Calculated properties

formula	system	theory	remark	E_ads − E_ads(clean surface), positive if weaker [eV]
TaCl5 adsorbed on Si-terminated TaSi2(10-12) precovered with 6.5 I per nm²	1.53 nm² cell	rev-vdW-DF2	this method missed its lab check on clean surfaces; the surface itself rearranges; an adsorbed state may be short-lived; the search may have missed a lower arrangement of the layer; the clean surface was searched harder than the layer; it binds differently on the clean surface	1.29
MoO2Br2 adsorbed on the Si-terminated Mo3Si(110) surface pre-covered by 7.4 Cl nm⁻²	lateral cell area: 1.35 nm²	RPBE//rev-vdW-DF2	the same calculation in rev-vdW-DF2 missed its lab check on clean surfaces; the layer rearranges into a higher form than its reference, and a lower one may exist; it may split as it lands; it binds differently on the clean surface	1.39
ScI3 adsorbed on Al/Sc-terminated Al3Sc(111) precovered with 5.2 C2H5 per nm²	1.16 nm² cell	rev-vdW-DF2	this method missed its lab check on clean surfaces; it binds differently on the clean surface	2.20
Ru(PhEt)(chd) adsorbed on Ru(10-15) precovered with 1.2 PhEt per nm²	1.69 nm² cell, PhEt: ethylbenzene, chd: 1,3-cyclohexadiene	RPBE//rev-vdW-DF2	the same calculation in rev-vdW-DF2 missed its lab check on clean surfaces; an adsorbate's ring lies on the surface, and has nearly left its metal; a bond is so stretched that an adsorbate may be little more than its pieces; an adsorbed state may be short-lived	0.85
COOH on Cp-precovered Rh(211) (1.7 Cp/nm²)	lateral cell area: 1.78 nm²	RPBE//rev-vdW-DF2	the same calculation in rev-vdW-DF2 missed its lab check on clean surfaces; the search may have missed a lower arrangement of the layer; the clean surface's cell may differ in width	-0.05
RhCl adsorbed on Si-terminated MnP-type RhSi(011) (axes b < a < c) precovered with 7.6 Cl per nm²	1.58 nm² cell	RPBE//rev-vdW-DF2	the same calculation in rev-vdW-DF2 missed its lab check on clean surfaces; the surface itself rearranges; the layer rearranges into a higher form than its reference, and a lower one may exist; an adsorbed state may be short-lived	1.46
H adatom on the Mo(321) surface with an initial C6H6 areal density of 1.2 nm⁻²	lateral cell area: 1.67 nm²	RPBE//rev-vdW-DF2	the same calculation in rev-vdW-DF2 missed its lab check on clean surfaces; the clean surface's cell may differ in width	-0.02
Cu(acac)2 adsorbed on Al-terminated θ-CuAl2(001) precovered with 15.9 Al per nm²	1.83 nm² cell, acac: acetylacetonate	r2SCAN+rVV10//rev-vdW-DF2	the same calculation in rev-vdW-DF2 missed its lab check on clean surfaces; a bond is so stretched that an adsorbate may be little more than its pieces; an adsorbed state may be short-lived; it may split as it lands; the surface itself rearranges; the clean surface was searched harder than the layer	0.35